First-principles data

At the r2SCAN+rVV10 level, La5Ag [P4/mmm] (under biaxial strain of +2% in the (110) plane) shows a cell volume per atom of 33.1 Å^3/atom.

At the PBEsol level, Hf6NiGe2 [P-62m] (-0.5% [0001] uniaxial strain) shows a mean density of states in a window of roughly ±0.2 eV centred on E_F of 0.866 states/eV per atom, a strain energy per atom of 0.143 meV per atom and a uniaxial normal stress (compression negative) of -0.531 GPa.

At the SevenNet-0 (machine-learned potential) level, Rh3Pt3Au2Zn4 [I4/mmm] shows a cell volume per atom of 15.1 Å^3/atom.

According to r2SCAN, Si5C [P-6m2] (remark: without LO-TO splitting) has a maximum zone-center phonon frequency (no LO-TO splitting) of 737 cm^-1.